First-principles data

- ordered In<sub>0.8</sub>Ga<sub>0.2</sub>P (I-4): DFT-PBEsol elastic constant C<sub>13</sub> 54.32 GPa, elastic constant C<sub>33</sub> 101.4 GPa, elastic constant C<sub>44</sub> 46.92 GPa, isotropic Poisson ratio (VRH) 0.283, H<sub>V</sub> (empirical estimate) 5.358 GPa, longitudinal sound velocity v<sub>l</sub> (polycrystalline) 5.001 km/s
- In<sub>4</sub>AlGaN<sub>6</sub> (Pm), -1% uniaxial strain along [100]: DFT-HSE06 theoretical band gap E<sub>g</sub> 1.29 eV
- Pb<sub>3</sub>GeO<sub>6</sub> (R-3): M11 theoretical E<sub>g</sub> (direct) 6.656 eV
- GaIn2AlN4 (I-4): DFT-PBEsol elastic constant C<sub>33</sub> 212.5 GPa, elastic constant C<sub>44</sub> 117.5 GPa, isotropic Poisson ratio (VRH) 0.292, H<sub>V</sub> (empirical estimate) 11.90 GPa, longitudinal sound velocity v<sub>l</sub> (polycrystalline) 6.626 km/s, speed of sound (shear waves, polycrystal) 3.591 km/s